Simulation summary

orthorhombic MgZn4SeTe4 (#44), ε_[001] = -1.2%, uniaxial | M06-SX | calculated Eg: 2.40 eV
tetragonal ScIn3 (#139) | r2SCAN meta-GGA | calculated Eg: 0.00 eV
trigonal YScCu2Ga2 (#164), at 9 gigapascals | HSEsol | calculated Eg: 0.00 eV
orthorhombic GaAl3PAs3 (#38) | HSE06 hybrid DFT | calculated Eg: 2.04 eV